| Crystal | Space group | Case | Functional | Formation energy [eV] |
|---|---|---|---|---|
| Ti4NiAl11 | P4mm | neutral V_Al (site 7 of 7), 32-atom cell, from the pure elements | GGA-PBE | 1.9 |